First-principles data

| Formula | System | Functional | Remark | Harmonic O-H stretching frequency [1/cm] | r(O–H) [Å] | Bader charge of the hydrogen atom [e] |
|---|---|---|---|---|---|---|
| interstitial hydrogen in amorphous InGaZnO4 quenched at 270 K/ps | charge state -1, hydroxyl group, O–Ga bonds 1.87 and 2.29 Å, O–Zn bond 2.09 Å, nearest H···O contact 1.81 Å | r2SCAN | a learned potential made the glass; this method's wavenumbers just missed their lab check | 3430 | 0.980 | 0.59 |